Simulation summary

* N on O's site in amorphous In-Ga-Zn oxide (In:Ga:Zn = 1:2:1), at an O site originally bonded to Ga at 1.88 Å, Ga at 1.93 Å, Ga at 1.98 Å: HISS (remark: a learned potential made the glass; not checked against measurements, and a related check on crystals missed; a single hole may be bound too weakly; one site in one model) E_CBM - E(1+/0) 1.34 eV, E(1+/0) - E_VBM 2.25 eV
* free-standing hexagonal BN monolayer with one B atom replaced by P: r2SCAN+rVV10 with spin–orbit coupling (remark: the conduction band edge is a weakly bound state; such values missed their lab check) E_CBM - E(1+/0) 5.12 eV
* N dopant at the O site of amorphous In-Ga-O with cation ratio In:Ga = 1:2, O site, first shell in the undefected cell: 2 Ga at 1.89, 2.10 Å + 2 In at 2.21, 2.24 Å: HSE (remark: a learned potential made the glass; not checked against measurements, and a related check on crystals missed; a single hole may be bound too weakly; one site in one model) E_CBM - E(1+/0) 0.58 eV, E_CBM - E(0/1-) 1.10 eV, E(1+/0) - E_VBM 2.19 eV, E(0/1-) - E_VBM 1.66 eV
* interstitial hydrogen in amorphous InGaZnO4 quenched at 3 K/ps, mean of the samples: HSE (remark: a learned potential made the glass; not checked against measurements; the RPA puts such levels lower in energy) position of the (+1/-1) defect level below the bottom of the conduction band (energetically most favourable site for each charge, hydride centres only at -1) -0.88 eV
* fluorine substituting for oxygen in amorphous Ga2O3, at an O site with original Ga–O bond lengths of 1.86, 1.86 and 1.91 Å: HSE06 (relaxed in HSE06) (remark: a learned potential made the glass; not checked against measurements; one site in one model; includes a lasting rearrangement of the glass) E_CBM - E(1+/1-) 0.40 eV
* single O2 molecule in an interstitial position in amorphous 2:1 Ga-Zn oxide, site bordering a void, geometry at charge 0: spin-triplet O2, one O without metal bonds, the other with d(O–Zn) = 2.49 Å: HISS (remark: a learned potential made the glass; not checked against measurements, and a related check on crystals missed; one site in one model) E_CBM - E(0/2-) 1.95 eV, E_CBM - E(0/1-) 2.04 eV, E_CBM - E(1-/2-) 1.86 eV
* interstitial H in amorphous In-Zn oxide (In:Zn = 1:1), 162-atom sample no. 4: DD-PBE0 (remark: a learned potential made the glass; not checked against measurements; corrected for the glass's own relaxation) position of the (+1/-1) defect level below the bottom of the conduction band (energetically most favourable site for each charge, hydride centres only at -1) -0.91 eV, depth of the thermodynamic transition level ε(+1/-1) below the CBM, using the most stable site for each charge -0.43 eV
* N dopant at the O site of amorphous Ga-Zn-O with cation ratio Ga:Zn = 5:1, at an O site with original Ga–O bond lengths of 1.83, 1.86 and 1.93 Å: r²SCAN (remark: a learned potential made the glass; not checked against measurements, and a related check on crystals missed; the RPA puts such levels lower in energy; one site in one model; includes a lasting rearrangement of the glass) E_CBM - E(1+/1-) 1.24 eV
* a-In-Ga-Zn-O (In:Ga:Zn = 2:2:1) containing an H_i defect, site average: HSE06 (relaxed in HSE06) (remark: a learned potential made the glass; not checked against measurements; the RPA puts such levels lower in energy) (+1/-1) CTL below the CBM (hydridic H only at charge -1) -0.90 eV
* F_O in amorphous In-Ga-Zn-O (In:Ga:Zn = 5:1:3), O site, pre-defect nearest-neighbor distances 2.07 Å (In), 2.15 Å (Zn), 2.23 Å (In), 2.34 Å (In): DD-PBE0 (remark: a learned potential made the glass; not checked against measurements; one site in one model; may include the glass's own relaxation; includes a lasting rearrangement of the glass) E_CBM - E(1+/1-) -0.73 eV
* interstitial H in amorphous In-Ga-Zn oxide (In:Ga:Zn = 3:1:1), 168-atom sample no. 4: r²SCAN (remark: a learned potential made the glass; not checked against measurements; the RPA puts such levels lower in energy; the trap may ionise in a larger cell) depth of the thermodynamic transition level ε(+1/-1) below the CBM, using the most stable site for each charge -1.07 eV
* +2 charged peroxide defect (self-trapped holes) in amorphous indium gallium zinc oxide (In:Ga:Zn = 2:1:2), on atoms within a few Å of an O site at the top of the valence band, originally bonded to Zn at 1.97 Å, Zn at 2.01 Å, In at 2.12 Å, In at 2.15 Å: r²SCAN (remark: a learned potential made the glass; not checked against measurements, and a related check on crystals missed; one site in one model; the holes would rather be in the valence band) E_CBM - E(2+/0) 1.68 eV, E(2+/0) - E_VBM -0.47 eV
* N_O in amorphous In-Ga-Zn-O (In:Ga:Zn = 2:1:1), O site, first shell in the undefected cell: 2 Zn at 1.91, 1.95 Å + 2 In at 2.18, 2.28 Å: HISS (remark: a learned potential made the glass; not checked against measurements, and a related check on crystals missed; a single hole may be bound too weakly; one site in one model) E_CBM - E(1+/0) 1.43 eV, E_CBM - E(0/1-) 0.94 eV, E(1+/0) - E_VBM 1.95 eV, E(0/1-) - E_VBM 2.44 eV
* F on O's site in amorphous In-Ga oxide (In:Ga = 1:5), at an O site originally bonded to Ga at 1.85 Å, Ga at 1.85 Å, Ga at 1.89 Å: r²SCAN (remark: a learned potential made the glass; not checked against measurements; one site in one model; the ion has left its site, so it's more like an interstitial near a neutral vacancy) E_CBM - E(1+/1-) -0.51 eV
* +2 charged peroxide defect (self-trapped holes) in amorphous indium gallium zinc oxide (In:Ga:Zn = 3:1:2), within a few Å of a VBM O site, initial bonds: O–Zn 1.86 Å, O–Zn 1.92 Å, O–Zn 1.96 Å: r²SCAN (remark: a learned potential made the glass; not checked against measurements, and a related check on crystals missed; a single hole may be bound too weakly; one site in one model; the holes would rather be in the valence band) E_CBM - E(2+/1+) 1.21 eV, E(2+/1+) - E_VBM -0.04 eV
* Cl_O in amorphous In-Ga-Zn-O (In:Ga:Zn = 10:1:1), oxygen position formerly bound to one gallium (1.84 Å) and two indium atoms (2.04, 2.14 Å): HSE06 (relaxed in HSE06) (remark: a learned potential made the glass; not checked against measurements; one site in one model; the ion has left its site, so it's more like an interstitial near a neutral vacancy; includes a lasting rearrangement of the glass) E_CBM - E(1+/1-) -0.56 eV